Calculated properties

At the r²SCAN-D4//ωB97X-D3(BJ) level, the gas-phase dissociative electron attachment e⁻ + LaCp → La⁻ + Cp (remark: not checked against measurements; a ground state's spin is unsure; an atom's spin-orbit lowering may be too small) shows an E_th (thermochemical, 0 K) of 3.57 eV. According to r²SCAN-D4//ωB97X-D3(BJ), electron attachment to an isolated InCl(OH) molecule with dissociation into neutral InCl and the OH⁻ anion (remark: not checked against measurements) has an E_th (thermochemical, 0 K) of 0.13 eV. According to PBE0-D3(BJ)//ωB97X-D3(BJ), the gas-phase dissociative ionization e⁻ + InMe(nPr) → InMe⁺ + nPr + 2 e⁻ (remark: not checked against measurements) has an E_th (thermochemical, 0 K) of 8.21 eV. According to B2GP-PLYP-D3(BJ)//ωB97X-D3(BJ), the gas-phase ion-pair formation e⁻ + AlF3(NCMe) → AlF2(NCMe)⁺ + F⁻ + e⁻ (NCMe: acetonitrile) (remark: not checked against measurements) has an E_th (thermochemical, 0 K) of 9.57 eV. At the PBE0-D3(BJ)//ωB97X-D3(BJ) level, electron-impact ion-pair formation from gas-phase FeI2(CO)4 producing FeI2(CO)3⁻ and CO⁺ (remark: not checked against measurements) shows an E_th (thermochemical, 0 K) of 11.80 eV. According to B2GP-PLYP-D3(BJ)//ωB97X-D3(BJ), the gas-phase dissociative ionization e⁻ + SiMe3(CF3) → SiMe2(CF3)⁺ + CH3 + 2 e⁻ (remark: not checked against measurements) has an E_th (thermochemical, 0 K) of 11.16 eV. At the ωB97M-V//ωB97X-D3(BJ) level, the gas-phase dissociative electron attachment e⁻ + Si(CH2SiMe3)F3 → SiF3⁻ + CH2SiMe3 (remark: not checked against measurements) shows an E_th (thermochemical, 0 K) of 1.96 eV. According to B2GP-PLYP-D3(BJ)//ωB97X-D3(BJ), the gas-phase ion-pair formation e⁻ + CF3CHFCHF2 → CF3CHF⁻ + CHF2⁺ + e⁻ (parent molecule: 1,1,1,2,3,3-hexafluoropropane) (remark: not checked against measurements) has an E_th (thermochemical, 0 K) of 11.08 eV. At the ωB97M-V//ωB97X-D3(BJ) level, the gas-phase dissociative electron attachment e⁻ + MoCl2(NH2) → MoCl(NH2) + Cl⁻ (remark: not checked against measurements) shows an E_th (thermochemical, 0 K) of 0.63 eV. According to B2GP-PLYP-D3(BJ)//ωB97X-D3(BJ), the gas-phase dissociative electron attachment e⁻ + NbO(OMe)2 → Nb(OMe)2⁻ + O (remark: not checked against measurements; spin-contaminated) has an E_th (thermochemical, 0 K) of 6.95 eV. At the ωB97M-V//ωB97X-D3(BJ) level, dissociative ionization of gaseous SnO(OH) into Sn(OH) + O⁺ + 2 e⁻ by electron impact (remark: not checked against measurements) shows an E_th (thermochemical, 0 K) of 17.33 eV. According to PBE0-D3(BJ)//ωB97X-D3(BJ), gas-phase dissociative attachment (e + Sb(SiH3)2 → SiH3 + Sb(SiH3)⁻) (remark: not checked against measurements) has an E_th (thermochemical, 0 K) of 0.73 eV. According to PBE0-D3(BJ)//ωB97X-D3(BJ), dissociative electron attachment to gas-phase GeF4(py) yielding GeF4⁻ and pyridine (py: pyridine) (remark: not checked against measurements) has an E_th (thermochemical, 0 K) of -0.70 eV. According to ωB97M-V//ωB97X-D3(BJ), the reaction Mg(CF3)Cl(g) + e⁻ → Mg(CF3)⁺(g) + Cl⁻(g) + e⁻ (remark: not checked against measurements) has an E_th (thermochemical, 0 K) of 8.66 eV. According to B2GP-PLYP-D3(BJ)//ωB97X-D3(BJ), the reaction C2F5CN(g) + e⁻ → CF2CF2CN⁺(g) + F⁻(g) + e⁻ (parent molecule: pentafluoropropionitrile) (remark: not checked against measurements) has an E_th (thermochemical, 0 K) of 11.29 eV. At the ωB97M-V//ωB97X-D3(BJ) level, electron attachment to an isolated PH2(SH) molecule with dissociation into neutral PH2 and the SH⁻ anion (remark: not checked against measurements) shows an E_th (thermochemical, 0 K) of 0.58 eV.